compound	space group	method	remark	formation enthalpy [eV/atom]
GeSi5	P3m1	DFT (PBE)	-	0.01
monoclinic NbPtTe4	P2/m	LAK	doubtful: it includes the strain energy of another functional's geometry	-0.21
trigonal MoNb2N3	P-3m1	DFT (PBEsol)	doubtful: it includes the strain energy of another functional's geometry	-0.87
orthorhombic FeAuNi2	Pmma	AM05	doubtful: it includes the strain energy of another functional's geometry	0.05
Sc2AlBN4	Pm	MS2	doubtful: it includes the strain energy of another functional's geometry	-1.27
tetragonal BaPbSn2O6	P4/mmm	DFT (PBEsol)	-	-1.90
trigonal Al6PAs5	P3m1	PET-OMAD-S (machine-learned potential)	-	-0.45
monoclinic HfZrN2	C2	DFT-LDA	doubtful: it includes the strain energy of another functional's geometry	-2.16